DFT results

BaPd<sub>2</sub>Bi<sub>2</sub> (P4/mmm)
functional: PBEsol
atomic volume: 26.7 Å3/atom

SnSiO4 (Cmmm), +2.4% biaxial strain in the (001) plane
functional: rigid-ion Morse (force field)
atomic volume: 10.4 Å3/atom